Simulation summary

Zn2SnSiO6 (R3), +1.2% (0001) biaxial strain by GGA-PBE → calculated energy gap 2.0 eV
Ti2Pt2GeSi (P-4m2), -0.75% biaxial strain in the (001) plane by B3LYP → calculated energy gap 2.0 eV